{"formula": "Na2Cu3O4", "sg": "Pnma", "xc": "r2SCAN", "theoretical density [g/cm³]": 4.58, "E_compound − E_competing phases [meV/atom]": 13, "energy of cohesion [eV atom⁻¹]": 3.86, "density of states at the Fermi level [per eV per atom]": 0.25}